Computed values

crystal	symmetry	theory	volume [Å³/atom]
cadmium aluminum bismuth telluride CdAlBiTe	R3m, #160	DFT-PBEsol	32.9
copper manganese telluride Cu2MnTe3	P21/m, #11	DFT-r2SCAN	24.6
barium copper arsenide BaCu2As4	Fddd, #70	DFT-r2SCAN	22.2
magnesium tantalum oxide Mg3Ta6O11	P-3m1, #164	r2SCAN+rVV10	11.7